First-principles data

## triclinic NbCuO3F in #2
r²SCAN+U results
calculated E_P at the smallest direct gap: 0.02 eV
calculated energy of the absorption threshold above the fundamental gap: 0.09 eV
optical birefringence at 589 nm: 0.348
refractive index at 589 nm: 2.25

## ScAgSn2 in P4/mmm
DFT-r2SCAN results
spectral bandwidth of optical hyperbolicity: 0.00 eV
CIELAB chroma C*_ab: 6
L* colour parameter: 84
a* (CIE 1976 L*a*b*): -2
yellowness (b*): 6
minimum principal-axis plasma energy ħω_p,min: 5.40 eV

## corundum (alumina)
DFT-r2SCAN results
formation enthalpy: -3.31 eV atom⁻¹
measured: formation enthalpy = -1675.7 kJ/mol (α)

## tetragonal FeCoBi2O6 in #99
DFT-r2SCAN results
formation enthalpy: -1.36 eV atom⁻¹